Calculated properties

At the r²SCAN level, a Zn atom (bonded to 4 O; 2.89 Å from the defect) at interstitial H (charge -1; as H on metal; nearest metals In at 2.0 Å, In at 2.0 Å, Zn at 2.4 Å, Zn at 2.9 Å and In at 3.1 Å) in reduced-density amorphous InGaZnO4 (ρ = 5.53 g cm⁻³) (remark: such values missed their lab check; a learned potential made the glass; usually not the lowest form at this charge) shows a quadrupole coupling C_Q of ⁶⁷Zn of -13.5 MHz and a field-gradient asymmetry η of 0.84.